| compound | case | functional | remark | ground-state partial charge on Ge from Bader analysis [e] | final-state partial charge on Ge from Bader analysis, including the charge of the core hole [e] |
|---|---|---|---|---|---|
| bare Ge(100), with buckled dimers (p(2×2)) | surface Ge atom (bonded to 3 Ge, and to C of the adsorbate; 0.4 Å below the adsorbate-free surface's top heavy atom) beside reacted ZnEt2 (split into C2H5Zn (on Ge) and C2H5 (on Ge)), coverage 0.78 per nm² | r²SCAN on r²SCAN+rVV10 geometries | other products may be lower | 0.42 | 0.08 |